Simulation summary

crystal  case  functional  interatomic distance r(Ge-O) for the bond to the departing group [Å]  imaginary frequency magnitude [1/cm]
second transition state for Ge–O bond cleavage in Ge(OGeH3)2(OH)-OGeH3 (GeO2 cluster model) by HF in aqueous solution  3 further explicit waters, etchant at 1 mol/L, associative path; at this point: H transfer  B3LYP-D4/C-PCM  1.840  418